Simulation summary

| Crystal | Symmetry | Case | Theory | Result |
|---|---|---|---|---|
| In3Sc6CdMg2 | C2/m | under biaxial strain of +2.4% in the (100) plane, other dimensions fixed | r²SCAN | density of states within about 0.4 eV of the Fermi energy 0.831 states/eV per atom; strain energy E_s 12.14 meV atom⁻¹; mean in-plane normal stress in the tension-positive convention 3.383 GPa |
| GaY | Cmcm | - | LDA | density of states within about 0.4 eV of the Fermi energy 0.835 states/eV per atom |
| Mg2CuAgAl2 | C2/m | - | AM05 | density of states within about 0.4 eV of the Fermi energy 0.264 states/eV per atom |
| ZrHf3B4 | Cm | - | optB86b-vdW | density of states within about 0.4 eV of the Fermi energy 0.570 states/eV per atom |
| ScYSb | P4/nmm | - | BEEF-vdW | density of states within about 0.4 eV of the Fermi energy 0.876 states/eV per atom |
| BiRh4Mn4Sb3 | P-43m | - | HSE03 | density of states within about 0.4 eV of the Fermi energy 0.538 states/eV per atom; spin polarization near E_F -3.24 %; max. atomic spin moment m_s 4.365 Bohr magnetons; mixing energy relative to MnRhSb and MnRhBi in the F-43m structure 1.654 meV atom⁻¹ |
| Mo2WVSi8 | P4/mmm | - | LDA (VWN) | density of states within about 0.4 eV of the Fermi energy 0.240 states/eV per atom |
| Zr4TiHfN6 | P3m1 | - | r²SCAN | density of states within about 0.4 eV of the Fermi energy 0.323 states/eV per atom |
| WSe2 | P4_2/mnm | - | r²SCAN | density of states within about 0.4 eV of the Fermi energy 0.611 states/eV per atom; highest zone-center phonon frequency of the computed cell 292.7 1/cm |
| Pt5Se6Te4 | P3m1 | under uniaxial strain of +0.75% in the [11-20] direction | HSE06+D3(BJ) | density of states within about 0.4 eV of the Fermi energy 0.240 states/eV per atom; strain energy E_s 0.513 meV atom⁻¹; σ (uniaxial, tension positive) 1.081 GPa |
| Ta5Co | P2/m | - | LDA | density of states within about 0.4 eV of the Fermi energy 0.886 states/eV per atom; spin polarization near E_F -0.23 %; max. atomic spin moment m_s 0.542 Bohr magnetons |
| SnSi4Ge3C2 | Imm2 | - | HISS | density of states within about 0.4 eV of the Fermi energy 0.093 states/eV per atom; mixing energy relative to SnSi4Ge5 and SnSi4C5 in the Imm2 structure 331.4 meV atom⁻¹ |
| Ge5S2Se6Te2 | P3m1 | - | HSE06 | density of states within about 0.4 eV of the Fermi energy 0.293 states/eV per atom |
| AgMnSc2C | P4/mmm | - | LDA | density of states within about 0.4 eV of the Fermi energy 0.808 states/eV per atom; max. atomic spin moment m_s 2.267 Bohr magnetons |
| Sb4Se3 | R-3m | - | rVV10 | density of states within about 0.4 eV of the Fermi energy 0.133 states/eV per atom; Hill shear modulus 21.03 GPa; E_VRH 53.24 GPa; c11 81.28 GPa; c12 27.77 GPa; c13 25.94 GPa |
| Ti2ZrN3 | P4/nmm | - | HSE06 | density of states within about 0.4 eV of the Fermi energy 0.305 states/eV per atom |
| SnAuAgPd3 | Pm | - | r2SCAN+SOC | density of states within about 0.4 eV of the Fermi energy 0.298 states/eV per atom; mixing energy relative to Pd3Ag2Sn and Pd3Au2Sn in the Cmmm structure -6.097 meV atom⁻¹ |
| PbTi8Ge3 | Imm2 | at a pressure of 5 GPa | PBEsol | density of states within about 0.4 eV of the Fermi energy 0.798 states/eV per atom |
| RhNiLa2Ge6 | Amm2 | - | LAK | density of states within about 0.4 eV of the Fermi energy 0.302 states/eV per atom |
| Ir5Fe | Cmmm | under uniaxial strain of +1.2% in the [100] direction | v2-sregTM | density of states within about 0.4 eV of the Fermi energy 1.012 states/eV per atom; max. atomic spin moment m_s 2.819 Bohr magnetons |
| CuPdV3 | Fmm2 | - | vdW-DF2 | density of states within about 0.4 eV of the Fermi energy 1.012 states/eV per atom |
| CsCl-type AgSc | - | - | WC | density of states within about 0.4 eV of the Fermi energy 1.029 states/eV per atom |
| CdCu2GeSe2Te2 | Fmm2 | - | optPBE-vdW | density of states within about 0.4 eV of the Fermi energy 0.201 states/eV per atom |
| Ti2Y2SiGe | Imma | - | vdW-DF3-opt1 | density of states within about 0.4 eV of the Fermi energy 1.082 states/eV per atom; mixing energy relative to YTiGe and YTiSi in the P4/nmm structure 0.038 meV atom⁻¹ |